DFT results

ordered HgS0.6Se0.4 (R3m) was studied in MACE-MPA-0 (machine-learned potential), where its elastic tensor component C44 equals 11.52 GPa.
Within PET-OMat-S (machine-learned potential), ruthenium cobalt vanadium silicide (RuCoVSi6) (P3m1) is found to have an elastic tensor component C44 of 102.8 GPa.
wurtzite BeTe (P63mc) was studied in PET-MAD-S 1.6+D3(BJ) (machine-learned potential), where its elastic tensor component C44 equals 30.18 GPa, its polycrystalline Poisson's ratio ν (Hill average) equals 0.232, its aggregate compressional wave velocity VP equals 4.571 km s⁻¹, its polycrystalline shear wave velocity equals 2.701 km s⁻¹ and its Debye temperature ΘD from the average sound velocity equals 316.7 K.
intermetallic Fe5Pd4Pt (P4/mmm) was studied in PET-OMat-S (machine-learned potential), where its elastic tensor component C44 equals 99.36 GPa, its polycrystalline Poisson's ratio ν (Hill average) equals 0.278, its aggregate compressional wave velocity VP equals 4.830 km s⁻¹, its polycrystalline shear wave velocity equals 2.680 km s⁻¹ and its Debye temperature ΘD from the average sound velocity equals 370.2 K.